Simulation summary

[N12-SX] BrCrI2 (Cmcm, orthorhombic) (remark: not the ground state): largest spin moment on one atom = 2.855 μB
[rVV10] IrMn (P4/mmm, tetragonal), +2.4% shear strain between [110] and [001] (remark: doubtful: the result may have an error that comes from the set-up or the analysis): largest spin moment on one atom = 2.182 μB
[vdW-DF2] cesium vanadium trichloride (CsVCl3) (P6_3/mmc, hexagonal), +0.5% biaxial strain in the (0001) plane (remark: doubtful: the run may have ended in a false, metastable or unconverged electronic or spin state): largest spin moment on one atom = 2.109 μB [expt.: unstrained CsVCl3 (CsNiCl3 type, P63/mmc): ordered moment = 1.97 μB (for V)]
[HSE12s] VNi2Se6 (C2/m), on the lattice of VNi2Te6: largest spin moment on one atom = 2.039 μB